A Zn atom (bonded to 4 O; 3.69 Å from the defect) at an O vacancy holding two H (charge 0; as two H on metals; the missing O was bonded to 4 In; nearest metals In at 2.1 Å, In at 2.3 Å, In at 2.3 Å, In at 2.5 Å and Zn at 3.5 Å) in amorphous InGaZnO4 with a low mass density of 5.53 g cm⁻³ was studied in r2SCAN (remark: such values missed their lab check; a learned potential made the glass; the structure isn't a minimum in HSE06), where its ⁶⁷Zn quadrupolar coupling constant C_Q equals -24.4 MHz and its η (EFG) equals 0.81.